Simulation summary

compound; symmetry; theory; net moment [μB/atom]
cubic Hf3TaC4; #221; r2SCAN; 0.00